ZnBa2O3 (space group No. 15), Y(Ba) (site 1 of 2), 1 of 8 replaced by HSE06 hybrid DFT (remark: doubtful: it includes the strain energy of another functional's geometry) => energy of substitution 0.26 eV